Computed values

| crystal | space group | theory | remark | enthalpy of mixing ΔH$_{mix}$ from the P$\bar{3}$ end members SrMg$_{2}$Sb$_{2}$O$_{8}$ and SrZn$_{2}$Sb$_{2}$O$_{8}$ [meV per atom] |
|---|---|---|---|---|
| SrMgZnSb$_{2}$O$_{8}$ | P3 | HSE06 hybrid DFT | doubtful: the cell and its end members may not have kept one structure | 0.017 |